formula & system & theory & remark & separation between the Si under attack and the departing F [Å] & distance of the molecule's oxygen atom from the attacked silicon atom [Å] & separation between the incoming molecule's O and the transferred H [Å] & distance of the transferred hydrogen atom from the leaving fluorine atom [Å] \\
\hline
fluorosilicate glass (SiOF) with 7% F (modelled as Si36F8O68) & reaction Si-F + H2O → Si-OH + HF of one molecule with one Si-F bond, at one 1.58 Å bond picked for a low product, with the attacked Si bonded to 1 F and 3 O, and the leaving F to 1 Si, with the molecule beside it, before it reacts & r2SCAN+rVV10 & the glass is a bond-switching model & 1.59 & 4.73 & 0.97 & 3.63 \\